r2SCAN + Boltzmann transport with a constant mean free path run on cubic Laves phase LuAl2 (Fd-3m, cubic), r2SCAN structure (remark: not checked against measurements) finished: Δρ_⊥/ρ_0 (orbital, averaged over three axes, Bλ = 100 T·nm) = 1.4 %, Δρ_⊥/ρ_0 (orbital, averaged over three axes, Bλ = 1000 T·nm) = 42 %, longitudinal orbital MR (three-axis average, field × mean free path = 100 T nm) = 1.0 %, longitudinal orbital MR (three-axis average, field × mean free path = 1000 T nm) = 26 %
B2GP-PLYP-D3(BJ)//ωB97X-D3(BJ) run on CaCl2 → CaCl + Cl (gas phase) (remark: not checked against measurements) finished: D_0 = 4.81 eV
r2SCAN run on amorphous In-Ga-Zn oxide (In:Ga:Zn = 1:1:2), O atom (bonded to 1 In and 3 Zn at 1.97 to 2.11 Å), defect-free, quenched sample 3 (remark: such values missed their lab check; a learned potential made the glass) finished: ¹⁷O C_Q = 3.19 MHz, asymmetry η_Q of the quadrupole coupling tensor = 0.34
ωB97M-V//PBE0-D3(BJ) run on gas-phase reaction GaH2(NEt2) → GaH2(NHEt) + C2H4 (remark: not checked against measurements) finished: reaction enthalpy at 298 K = 72.3 kJ mol⁻¹, ΔG (298 K, 1 bar) = 22 kJ mol⁻¹, ΔG (500 K, 1 bar) = -13 kJ mol⁻¹, ΔG (700 K, 1 bar) = -48 kJ mol⁻¹
B3LYP-D4/C-PCM run on second intermediate in the aqueous cleavage of the Si-O bond of Si(OH)3-OGa(OH)2(H2O) (a cluster model of a silicate of Ga) by acid hydrolysis with H3O⁺, 3 further explicit waters, etchant at 1 mol/L, associative path; at this point: adduct finished: internuclear distance of the scissile Si–O bond to the leaving group = 1.887 angstrom
r2SCAN run on underdense amorphous InGaZnO4 of density 5.24 g/cm³, O atom (bonded to 1 In and 2 Ga; 3.22 Å from the defect) at an O vacancy holding one H (charge -1; as H on metal; the missing O was bonded to 1 In, 1 Ga and 1 Zn; nearest metals Zn at 1.6 Å, Ga at 2.1 Å, In at 2.7 Å, In at 3.6 Å and In at 3.7 Å) (remark: not checked against measurements; a learned potential made the glass; metals trap two of the electrons, and in HSE06 such forms are almost never as stable as charge +1; includes a lasting rearrangement of the glass; without the cell's charged background, about 0.2 eV higher per unit of positive charge; with the core hole its sign may differ) finished: initial-state O 1s binding energy relative to the average for oxygen in the defect-free film = -0.41 eV, ΔE_B(O 1s, initial state) with respect to the same site in the defect-free cell = -0.58 eV
r2SCAN-D4//ωB97X-D3(BJ) run on gas-phase dissociative electron attachment e⁻ + c-C4H3F5 → C4H2F5 (SMILES FC1[CH]C(F)(F)C1(F)F) + H⁻, parent molecule: 1,1,2,2,3-pentafluorocyclobutane (remark: not checked against measurements) finished: thermochemical onset at 0 K = 3.47 eV
r2SCAN run on ruthenium (Ru) (P6_3/mmc, hexagonal), in shear on (10-10) along [-12-10], other stresses relaxed (remark: not checked against measurements; approximate; only a few wavevectors were tested) finished: Cauchy stress at the first lattice instability (soft-phonon type) = 20.0 GPa, engineering shear strain at which the crystal first becomes unstable = 11.5 %